crystal, symmetry, functional, largest spin moment on one atom [μB]
MnGe3Te4, Cmmm, DFT-PBE, 4.176
MnFeV4O12, "C2, no. 5", PBE+U, 4.560